Benchmark for monoclinic Y2WO6

Formation energy. In the lab it is -2929 kJ/mol, or -3.373 eV/atom (formation enthalpy). Calculations give -3.32 eV/atom with r2SCANh, -3.375 eV/atom with r2SCAN+rVV10, -3.321 eV/atom with r²SCAN and -3.134 eV/atom with HSE06.